ordered Cd₀.₂₅Zn₀.₇₅O (space group P3m1) by MACE-MPA-0 (machine-learned potential) -> formation energy per atom -1.43 eV per atom
Ba₂EuSi₆ (space group P3̄m1) by GGA-PBEsol -> formation energy per atom -0.47 eV per atom
MoReS3Se (space group P-6m2) by GGA-PBE (remark: doubtful: it includes the strain energy of another functional's geometry) -> formation energy per atom -0.52 eV per atom
ordered Ga₀.₅Al₀.₅Sb₀.₅As₀.₅ (space group R3m) by r2SCAN meta-GGA -> formation energy per atom -0.37 eV per atom
In₂CS (space group R3̄m) by PET-MAD-S 1.6 (machine-learned potential) -> formation energy per atom 0.25 eV per atom
ScRh₅ (space group P6/mmm) by MACE-MPA-0 (machine-learned potential) -> formation energy per atom -0.16 eV per atom
GaAlBAs₃ (space group P3m1) by PET-MAD-S 1.6 (machine-learned potential) -> formation energy per atom -0.18 eV per atom
Be₂Pd₃ (space group Fmmm) by GGA-PBE (remark: doubtful: it relaxed to a cell whose proportions differ from the given one's by over 8%) -> formation energy per atom -0.55 eV per atom